DFT results

When Y2CoAgBi2 (No. 160) (under biaxial strain of +2% in the (0001) plane) is calculated with PBEsol, the lattice parameter along the a axis is 4.737 Å, the c is 22.35 Å, the mass density is 8.747 g/cm³, the average nearest-neighbor distance is 2.747 Å, the minimum first-shell distance around Ag is 2.931 Å and the distance from silver to the furthest atom in its first coordination sphere is 2.963 Å.